DFT results

Compound	Symmetry	Functional	Electron effective mass [m₀]
orthorhombic cesium metatitanate	No. 63	r2SCAN+rVV10	1.38
Rb2SiCl6	Fm-3m	r2SCAN+rVV10	0.57